First-principles data

formula  symmetry  method  ρ [g/cm3]  energy relative to competing phases [meV atom⁻¹]  cohesive energy of the solid [eV per atom]
tetragonal MgSiSe3  P42/mnm, #136  r2SCAN+rVV10  3.50  62  3.80
rhombohedral Cs4Pb9  R32, #155  r2SCAN  6.00  34  2.46